Simulation summary

amorphous In-Ga oxide (In:Ga = 3:1), O atom (bonded to 4 In; 3.87 Å from the defect) at interstitial H (charge -1; as a hydroxyl; nearest metals In at 2.6 Å, In at 2.6 Å, In at 3.0 Å, In at 3.0 Å and Ga at 3.2 Å)
functional: r²SCAN
remark: not checked against measurements; a learned potential made the glass; it may ionize in a larger cell; metals trap two of the electrons, and in HSE06 such forms are almost never as stable as charge +1; includes a lasting rearrangement of the glass; without the cell's charged background, about 0.2 eV higher per unit of positive charge; with the core hole its sign may differ
initial-state O 1s core-level binding energy shift relative to the O average in the defect-free film: 0.26 eV
change in the atom's initial-state O 1s binding energy on introducing the defect: -0.04 eV